First-principles data

Compound & Symmetry & Functional & Speed of sound (shear waves, polycrystal) [km/s] & θD from elastic constants [K] \\
\hline
LuYO3 & C2/m & MACE-MPA-0 (machine-learned potential) & 2.550 & 360.4 \\
CuIn3Y4 & Im-3m & SevenNet-l3i5 (machine-learned potential) & 1.659 & 188.6 \\
Co3RhAg2Cu2 & P1 & MACE-MPA-0 (machine-learned potential) & 2.206 & 310.1 \\
Sn4S5TeSe2 & Cm & MACE-MPA-0 (machine-learned potential) & 2.086 & 231.7 \\
VTa2B6 & R-3m & PET-MAD-S 1.6 (machine-learned potential) & 4.660 & 740.6 \\
Ti3GeN4O2 & P1 & MACE-MPA-0 (machine-learned potential) & 3.033 & 397.7 \\
CsRbBrI & I4/mmm & PET-OMat-S (machine-learned potential) & 1.030 & 97.40 \\
WTi2Si5Ge & C2 & PET-OMAD-S (machine-learned potential) & 4.167 & 570.9 \\
Ga3AsP2O12 & C2 & DFT-PBEsol & 2.551 & 355.2 \\
TiCo6Si3Ge3 & P3m1 & PET-OMat-S (machine-learned potential) & 3.933 & 562.1 \\
InAlGa2O6 & R3 & SevenNet-l3i5 (machine-learned potential) & 3.753 & 572.0 \\
Zn3CdMg2O6 & R3 & SevenNet-0 (machine-learned potential) & 2.797 & 398.3 \\